First-principles data

Formula	Space group	Method	Energy relative to the composition-weighted average of PbS and PbTe in their Fm-3m forms [meV/atom]
Pb2TeS	P4/mmm, No. 123	LDA	86.88